First-principles data

TaAg₃Pt in Cm | r2SCAN | mean Ag–neighbor distance (12 nearest neighbors) 2.883 angstrom | mean Pt–neighbor distance (12 nearest neighbors) 2.876 angstrom
WMoS₂Te₂ in Pm | TASK | photon energy at which the absorption coefficient reaches 10 μm⁻¹ 1.680 eV | reflectance R at λ = 589 nm 41.37 % | index of refraction at 589 nm 4.325 | extinction coefficient κ (λ = 589 nm) 1.074 | index of refraction at 193 nm 1.717 | extinction coefficient κ (λ = 193 nm) 2.217
Zr₂TiMo₃N₆ in P312, neutral N vacancy, cell size N_atoms = 36 | HISS (remark: doubtful: the cells may differ in a second way, such as a distortion that only some of them made, so their differences needn't come from the stated change) | electronic density of states near the Fermi level (within about 0.4 eV) 0.192 states/eV per atom
Ca₂Mg₆Y in P6/mmm, (101̄0) surface, slab thickness = 7.9 Å | HSEsol (remark: doubtful) | electronic density of states near the Fermi level (within about 0.2 eV) 0.784 states/eV per atom